Computed values

r2SCAN+rVV10 run on Ge(100) 2×1 with both atoms of every dimer bearing one H, after 2.3 HF per nm² have adsorbed, periodic surface cell, 1.28 nm² in area (remark: a rebuilt layer, which a real surface needn't reach; from a provisional projection) finished: avg. ICOHP (Ge–Ge back bonds, intact), before modification, surface Ge binding 1 added H = -5.22 eV, ICOHP_avg,after of retained Ge–Ge back bonds for surface Ge coordinated by 1 added H = -5.30 eV